First-principles data

Cu2O(100) with 5.6 bridging OH per nm² (a model of copper's native oxide), reaction [C2H5O]* + Ru(tmm)(CO)3 → [C2H5O]Ru(tmm)(CO)2* + CO (Ru(tmm)(CO)3 = tricarbonyl(trimethylenemethane)ruthenium) at a full inhibitor layer of ethanol (bound by EtOH + OH* → C2H5O* + H2O; 5.6 per nm²), less one molecule per cell,, 1.43 nm² cell, gas at 10 Pa
functional: transition-state theory on rev-vdW-DF2//r2SCAN+rVV10
remark: not checked against measurements; a higher saddle may lie on the way; a surface atom is drawn up, over an unknown barrier; an unconfirmed saddle; with estimated vibrations
log10(r_net / s⁻¹) per site at 150 °C, competing reactions neglected: -33.6
log10(r_net / s⁻¹) per site at 250 °C, competing reactions neglected: -26.8
log10(r_net / s⁻¹) per site at 350 °C, competing reactions neglected: -22.2

clean (0001) surface of ruthenium, reaction APTES → Si(OEt)2(C3H8N)* + OEt* (APTES = (3-aminopropyl)triethoxysilane), 1.01 nm² cell, gas at 10 Pa
functional: transition-state theory on optB88-vdW//r2SCAN+rVV10
remark: r2SCAN+rVV10 missed its lab check on sticking probabilities; crowded by its periodic images; the product can fall back, so it assumes a further step that takes 1 s
log10(r_net / s⁻¹) per site at 150 °C, competing reactions neglected: 4.2
log10(r_net / s⁻¹) per site at 250 °C, competing reactions neglected: 3.8
log10(r_net / s⁻¹) per site at 350 °C, competing reactions neglected: 3.3
log10(r_net / s⁻¹) per site at 450 °C, competing reactions neglected: 2.0

pristine TiN(100), reaction RuO4 → RuO3* + O* at a full inhibitor layer of N,N-dimethylaniline (bound by PhNMe2 → C8H10N* + ½ H2; 2.2 per nm²), 1.78 nm² cell, gas at 10 Pa
functional: transition-state theory on optB88-vdW//r2SCAN+rVV10
remark: not checked against measurements; an unconfirmed saddle; its electronic state is in doubt; with estimated vibrations
log10(r_net / s⁻¹) per site at 150 °C, competing reactions neglected: 4.3
log10(r_net / s⁻¹) per site at 250 °C, competing reactions neglected: 4.3
log10(r_net / s⁻¹) per site at 350 °C, competing reactions neglected: 4.2

NH2/NH3-terminated AlN(0001) (75%/25% of top-layer Al sites) after N-H* + MoOCl4 → N-MoOCl3* + HCl, reaction MoOCl3* + H2 → MoHOCl2* + HCl, 1.00 nm² cell, gas at 10 Pa
functional: transition-state theory on ωB97M-V//r2SCAN+rVV10
remark: not checked against measurements; the polar slab has an unscreened field; the precursor's own reaction is doubtful; the reference surface relaxed to a lower form
log10(r_net / s⁻¹) per site at 150 °C, competing reactions neglected: -11.1
log10(r_net / s⁻¹) per site at 250 °C, competing reactions neglected: -8.5
log10(r_net / s⁻¹) per site at 350 °C, competing reactions neglected: -6.7
log10(r_net / s⁻¹) per site at 450 °C, competing reactions neglected: -5.4